Calculated properties

Q: What does DFT (r2SCAN) give for a neutral As vacancy in InAl2NAs2 in I-4m2 (30-atom cell)?
A: The average outward displacement of the defect's nearest neighbors is -0.221 Å and the maximum displacement of a host atom from its unrelaxed position is 0.518 Å.